compound & symmetry & system & functional & result \\
\hline
(001)-oriented AlW surface & P4/nmm, no. 129 & film 11.6 angstroms in thickness & r2SCAN+SOC & work function φ 3.6 eV \\
RuY$_3$O$_6$ & R$\bar{3}$, no. 148 & neutral copper in an interstitial position, 40-atom cell, chemical potentials of the pure elements & PBEsol & defect formation enthalpy ΔH$_f$ 2.5 eV \\